Computed values

* Al1 P1 Si1 [R3m, #160], Mg_{Al}: the study of a defect (r2SCAN, against HSE06's band edges) energy of formation of the defect with the Fermi energy at the gap centre, in the growth limit that favours it 0.46 eV
* Ag4TiSnS6 [P3], Cl on S's site: the study of a defect (r2SCAN+rVV10, against HSE06's band edges) energy of formation of the defect with the Fermi energy at the gap centre, in the growth limit that favours it -0.30 eV
* Ag1 Ba1 Dy1 Se3 [Cmcm, #63], As_{Se}: the study of a defect (r2SCAN, against HSE06's band edges, with one trapped carrier's self-interaction removed) energy of formation of the defect with the Fermi energy at the gap centre, in the growth limit that favours it 1.10 eV
* O12 Si5 Ti1 [C2, #5], H_{i}: the study of a defect (r2SCAN, against HSE06's band edges) energy of formation of the defect with the Fermi energy at the gap centre, in the growth limit that favours it 0.81 eV
* Be2 Cu1 Hg1 In1 Te5 [C2221, #20], V_{Cu}: the study of a defect (r2SCAN, against HSE06's band edges) energy of formation of the defect with the Fermi energy at the gap centre, in the growth limit that favours it -0.18 eV
* Ge1 O8 Zr3 [I-42m, #121], Cu_{i}: the study of a defect (r2SCAN, against HSE06's band edges) energy of formation of the defect with the Fermi energy at the gap centre, in the growth limit that favours it 3.24 eV, formation energy of interstitial Cu at mid-gap, referenced to elemental Cu 3.24 eV
* tetragonal SrTiO3 [I4/mcm], Na on Sr's site: the study of a defect (r2SCAN, against HSE06's band edges) energy of formation of the defect with the Fermi energy at the gap centre, in the growth limit that favours it 0.32 eV